Calculated properties

When InSiCN in P3m1 is calculated with PET-OMat-S (machine-learned potential), the bulk modulus is 157 GPa. We ran GGA-PBEsol on the indium sulfide In4S3 in R-3m, no. 166 and found that its bulk modulus is 49 GPa. When the gadolinium scandium nitride Gd3ScN in Pm-3m, no. 221 is calculated with r²SCAN, the bulk modulus is 70 GPa. We ran PET-MAD-S 1.6 (machine-learned potential) on the thallium indium sulfide Tl7InS4 in P3m1, no. 156 and found that its bulk modulus is 19 GPa. When ZrSn3S6Te2 in P3m1 is calculated with rVV10, the bulk modulus is 35 GPa. When intermetallic Sr2Zn2Al in Immm, no. 71 is calculated with MACE-MPA-0 (machine-learned potential), the bulk modulus is 34 GPa. We ran GGA-PBEsol on WP4 in C2/m and found that its bulk modulus is 154 GPa. When Mg2Cd2Se3S in P1 is calculated with PET-MAD-S 1.6 (machine-learned potential), the bulk modulus is 47 GPa. When the strontium hafnium telluride Sr2HfTe4 in Pbam, no. 55 is calculated with PET-OMat-S (machine-learned potential), the bulk modulus is 33 GPa. We ran PET-OMat-S (machine-learned potential) on LaTiSiGe2 in I-4m2, no. 119 and found that its bulk modulus is 83 GPa. We ran GAM on NaGeCl3 in R3c and found that its bulk modulus is 9 GPa. We ran vdW-DF2 on Hf2SnSSe5 in P3m1, no. 156 and found that its bulk modulus is 28 GPa.